{"formula": "PdNiSi₂", "sg": "Pmn2₁, no. 31", "xc": "r2SCAN+rVV10", "V/N [Å³/atom]": 13.3}